Computed values

Calculations on the lanthanum copper oxide LaCu₃O₆ (P2₁/m) with r²SCAN yield a magnetic moment of 0.0 Bohr magnetons per atom.